Computed values

With r2SCAN, we obtain for a film of amorphous SiO2 on 3C-SiC (remark: a learned potential made the glass; this method failed its lab check) a density ρ of the insulating film of 2.308 g/cm3 and an ε∞ of the gate dielectric of 2.179.
Calculations on the C2/m Nb6C5(110)/P2_1/c GeS2(001) interface with r²SCAN+rVV10 (remark: this method failed a lab check: work of separation) yield an ideal work of separation (W_sep) of 1.98 J/m².
With r2SCAN, we obtain for Ru2Si in contact with Si(111), with interfacial Ga a specific interfacial energy of 0.22 J/m².
With r²SCAN+rVV10 with HSE06 band edges, we obtain for Fm-3m ThP(100) on P63mc CdS(10-10) (remark: this method failed a lab check: a barrier's change between two metals on one substrate) an Ec − EF at the interface of 0.13 eV and an EF − Ev at the interface of 2.06 eV.
With r2SCAN, we obtain for substitutional Al on the Ge site at the GeO2/Ge(111) interface (1.79×10¹⁴ per cm²) (remark: a nearly equal site gives another shift; includes band bending; an idealized interface; this method failed its lab check) a dopant-induced potential step at the GeO2/Ge interface (positive when GeO2 bands rise relative to Ge) of 1.43 eV.
With r²SCAN with HSE06 band edges, we obtain for amorphous ZrO2 with a crystalline HfC overlayer, with 2 interfacial O atoms per nm² (remark: a learned potential made the glass; doubtful) an EF − Ev at the interface of 2.567 eV.
Calculations on the P6_3/mmc Cd(10-11)/F-43m ZnTe(110) interface with r²SCAN+rVV10 (remark: this method failed a lab check: work of separation) yield an ideal work of separation (W_sep) of 0.67 J/m².
Calculations on the Pnma NiSi(111)/F-43m CdSe(100) interface with r²SCAN+rVV10 (remark: this method failed a lab check: work of separation) yield an ideal work of separation (W_sep) of 1.22 J/m².
Calculations on the 2D heterostructure HfNBr/MoSi2N4 with r²SCAN+rVV10 with HSE06 band edges yield a conduction band offset of HfNBr with respect to MoSi2N4 of -0.449 eV.
Calculations on Co2Si in contact with AlAs(001) with r²SCAN with HSE06 band edges (remark: this method failed a lab check: a barrier's change between two contacts on one III–V crystal; this method failed a lab check: a barrier's change between two nitrides or other such compounds on Si or Ge) yield an Ec − EF at the interface of 1.02 eV and an EF − Ev at the interface of 0.97 eV.
Calculations on TiN(111)/4H-SiC(0001) interface with As substituted for Si (3.05×10¹⁴ per cm²) with r2SCAN (remark: the reference site may not be converged; a lone dopant may differ; an idealized interface; this method failed its lab check on Si and Ge) yield a segregation energy from bulk 4H-SiC of -0.70 eV.
Calculations on Pmc2_1 ScAlN2(100) [wurtzite (11-20)] grown on P-4m2 CdZnTe2(100) [zincblende (110)] with r²SCAN+rVV10 with HSE06 band edges yield a valence band offset of ScAlN2 with respect to CdZnTe2 of -0.63 eV and a conduction band offset of ScAlN2 with respect to CdZnTe2 of 2.05 eV.